## D0c Pt3Al(110) surface, terminated by half a plane of Pt over Pt
DFT (r2SCAN) results
work function Φ: 5.07 eV